formula; system; theory; remark; result
bare Cu(111); methanethiol adsorbed, 0.88 nm² cell; transition-state theory on r2SCAN+rVV10; -; "Arrhenius activation energy for molecular desorption (250 °C) 0.76 eV; lg(A/s⁻¹) for desorption of the undissociated molecule, T = 250 °C 16.0; log10 of the rate constant for non-dissociative desorption in s⁻¹ at 150 °C 6.9; log10 of the rate constant for non-dissociative desorption in s⁻¹ at 250 °C 8.7; log10 of the rate constant for non-dissociative desorption in s⁻¹ at 350 °C 9.8; log10 of the rate constant for non-dissociative desorption in s⁻¹ at 450 °C 10.6"
SiClF2(ads) → SiClF(ads) + F(ads) on NiSi(010) (Ni/Si termination, b < a < c); -; rev-vdW-DF2; not checked against measurements; energy of reaction with all species adsorbed separately -0.53 eV
gaseous WSCl3; name: trichlorosulfidotungsten; r2SCAN-D4//ωB97X-D3(BJ); not checked against measurements; "ionisation energy (vertical) 7.81 eV; first adiabatic ionization energy 7.53 eV; vertical electron affinity 2.09 eV; AEA 2.35 eV; anion vertical detachment energy 2.57 eV"
amorphous In-Ga-Zn-O (In:Ga:Zn = 4:1:1); "O atom (bonded to 3 In and 1 Ga; 2.63 Å from the defect) at interstitial H (charge -1; as a hydroxyl; nearest metals Zn at 2.3 Å, In at 2.5 Å, In at 2.6 Å, In at 2.6 Å and In at 2.8 Å)"; r²SCAN; "such values missed their lab check; a learned potential made the glass; it may ionize in a larger cell; metals trap two of the electrons, and in HSE06 such forms are almost never as stable as charge +1"; "C_Q (e²qQ/h) of ¹⁷O 2.70 MHz; asymmetry parameter of the nuclear quadrupole interaction 0.44"
atomic B on Mo(110); -; rev-vdW-DF2; -; shortest B–Mo bond length between adsorbate and surface 2.09 angstrom
gaseous MoCl4(OiPr); name: tetrachloro(isopropoxo)molybdenum; r2SCAN-D4//ωB97X-D3(BJ); "not checked against measurements; the ion is at best metastable"; first adiabatic ionization energy 8.10 eV
amorphous In-Ga-Zn-O (In:Ga:Zn = 2:1:1); In atom (bonded to 6 O at 2.14 to 2.40 Å), pristine, quenched model 1; LAK on r2SCAN geometries; "such values missed their lab check, which had only other elements; a learned potential made the glass"; ¹¹⁵In quadrupolar coupling constant C_Q -197 MHz
H⁻ production by DEA to gas-phase B2(OH)4 with HOB(OH)B(O)OH as the neutral fragment; parent molecule: tetrahydroxydiboron; CCSD(T)//ωB97X-D3(BJ); not checked against measurements; 0 K thermochemical limit for the reaction 3.89 eV
α-quartz SiO2(0001) with 9.7 geminal silanols per nm², then modified (added HF: 0.7 per nm²); recoil ejection of F from the surface, T = 0 K, cell area A = 1.44 nm², outward recoil ⊥ surface, F bound to 1 surface Si, height −2.44 Å relative to the topmost atom; PBEsol on r2SCAN geometries; not checked against measurements; neutral F removal energy at frozen geometry 7.37 eV
InGaZnO4 (amorphous, quench rate = 270 K/ps); "O atom (bonded to 2 In and 2 Zn; 3.76 Å from the defect) at an O vacancy holding two H (charge +2; as one H on metal and a hydroxyl; the missing O was bonded to 1 In, 1 Ga and 2 Zn; nearest metals Ga at 1.8 Å, In at 2.1 Å, Zn at 2.4 Å, Zn at 2.5 Å and In at 3.5 Å)"; HSE06 on r2SCAN geometries; "such values missed their lab check; a learned potential made the glass"; C_Q (e²qQ/h) of ¹⁷O 3.50 MHz
amorphous In-Ga-Zn-O (In:Ga:Zn = 3:1:2); "Zn atom (bonded to 4 O; 3.43 Å from the defect) at an O vacancy (charge +2; the missing O was bonded to 1 In and 3 Zn; nearest metals Zn at 2.2 Å, In at 2.3 Å, Zn at 2.5 Å, Zn at 2.5 Å and Zn at 3.4 Å)"; HSE06 on r2SCAN geometries; "such values missed their lab check; a learned potential made the glass"; C_Q(⁶⁷Zn) 26.4 MHz
ferroelectric Pca2_1 Hf0.5Zr0.5O2(001) film sandwiched between Mo(110) electrodes under short-circuit conditions; 8 cation planes thick, ordered alloy, bcc Mo strained to fit the film, abrupt single-domain model, polarization counted from cubic fluorite, with 1 O added for each outermost cation at its top interface; RPBE on r2SCAN+rVV10 geometries; "not checked against measurements; such voltages were far off in lab checks, mostly with the wrong sign"; built-in voltage Vbi (top minus bottom electron barrier, D = 0) 0.25 V
monoclinic P21/c Hf0.5Zr0.5O2 doped with 6.25% Si on the cation sites; film constrained in plane to the (001) net of the polar phase, biaxially strained by -3%, own lowest-energy orientation, alloy modeled by one Hf15Zr15Si2O64 SQS; HSE06 on r2SCAN+rVV10 geometries; "not checked against measurements; the monoclinic phase is strongly distorted"; calculated band gap (counting any defect levels) 5.8 eV
gaseous AsH2(NHtBu); name: (tert-butylamino)arsine; ωB97M-V without VV10//ωB97X-D3(BJ); -; μ 1.04 D
yttrium aluminum garnet (Al5O12Y3); Ru replacing Y; r2SCAN with HSE06 band edges; "a charge may not be stable; the carriers may be the host's own"; q_min (lowest stable charge state) -3 e
Lu,Nb-codoped polar orthorhombic ZrO2 (Pca2₁) with 12.5% Lu and 12.5% Nb on the cation sites; stress-free, one SQS (Zr24Lu4Nb4O64), homogeneous switching, polar layers become spacers and spacers become polar; HSE06 on r2SCAN+rVV10 geometries; another path to the same state is lower; calculated band gap (at the transition state) 5.1 eV